When triclinic ordered Sn₀.₃₇₅Ge₀.₆₂₅Se (No. 1) is calculated with PET-MAD-S 1.6 (machine-learned potential) (remark: doubtful: it includes the strain energy of another functional's geometry), the E_rel (reference: Cm ordering, 75% unlike pairs) is -1.278 meV per atom.
We ran AM05 on monoclinic ordered Ge₀.₅Si₀.₅O₂ (No. 8) (Cm order with 50% unlike pairs) (remark: doubtful: it includes the strain energy of another functional's geometry) and found that its E_rel (reference: Cm ordering, 75% unlike pairs) is -0.866 meV per atom.